Computed values

Calculations on Hf2TaS4Se2 (space group P-3m1) with optPBE-vdW yield a near-Fermi-level density of states (DOS, window half-width ≈ 0.4 eV) of 0.274 states/eV per atom.
With DD-RSH-CAM, we obtain for a neutral Na-on-Li antisite in NaLiBa2H6 (space group P4/mmm) (40-atom cell) a calculated widest gap in the density of states around EF of 3.832 eV and a calculated energy separation between the highest filled and lowest empty states of 3.832 eV.
With r²SCAN, we obtain for Y3LuN2Bi2 (space group Imma) a calculated band gap of 0.00 eV.
With HSE06, we obtain for a neutral O vacancy (site 6 of 6) in Mg3InAlO6 (space group R3m) (33-atom cell) a calculated widest gap in the density of states around EF of 2.395 eV and a calculated energy separation between the highest filled and lowest empty states of 2.395 eV.